Calculated properties

compound  space group  case  method  remark  result
HfZrO4  Pc  Al on Hf's site next to interstitial H, polar orthorhombic phase, Hf and Zr in alternate (001) planes, charge 0, atom: O with 1 H at 0.98 Å, 1 Al at 1.97 Å, 1 Hf at 2.42 Å and 1 Zr at 2.43 Å, 1.0 Å from the defect  r²SCAN ΔSCF  such values missed their lab check  O 1s XPS chemical shift vs. the equivalent site in the defect-free crystal 1.80 eV; O 1s core-level binding energy shift relative to the average over O sites in the perfect crystal 1.58 eV; initial-state O 1s binding-energy shift with respect to the corresponding site in the pristine crystal 1.09 eV; final-state contribution to the O 1s core-level shift relative to the same site in the perfect crystal 0.71 eV
amorphous ZrO2 on amorphous Al2O3  -  O atom (bonded to 3 Al at 1.77 to 2.04 Å and 1 Zr at 2.76 Å; 2.4 Å from the defect's centre; 1.6 Å into the amorphous Al2O3 from the interface) at an O vacancy (charge +2; 0.3 Å into the amorphous Al2O3 from the interface) in a stack  r²SCAN ΔSCF on HSE06 geometries  atoms' shifts narrowly missed their lab check; one small model of the interface; includes a wider rearrangement of the stack; atoms move off their sites; the defect has rebonded away from its first site; includes this model's interface dipole; not converged with the cell's size  O 1s binding energy shift relative to the average inside the defect-free amorphous ZrO2 1.35 eV
amorphous GaZnO_x (Ga/Zn = 1/5)  -  O atom (of a hydroxyl; neighbours Zn at 1.92 Å (which has 4 O), Zn at 2.07 Å (4 O), Zn at 2.09 Å (4 O); H at 0.997 Å; 1.0 Å from the defect) at interstitial H (charge +1; as a hydroxyl; nearest metals Zn at 2.3 Å, Zn at 2.4 Å, Zn at 2.5 Å, Zn at 2.7 Å and Zn at 3.0 Å)  LAK ΔSCF on r²SCAN geometries  a learned potential made the glass; without the cell's charged background, about 0.2 eV higher per unit of positive charge  oxygen 1s core-level binding energy minus its mean value in the film without defects 1.79 eV
HfO2/SiO2 on Si(001) (model 2)  -  O atom (bonded to 3 Hf at 1.98 to 2.10 Å; 1.7 Å into the amorphous HfO2 from the SiO2/HfO2 interface nearest the channel's lower face) in a stack  r²SCAN ΔSCF on HSE06 geometries  atoms' shifts narrowly missed their lab check; one small model of the interface; includes this model's interface dipole  O 1s binding energy minus its mean inside the amorphous SiO2 on the top side of the channel -1.92 eV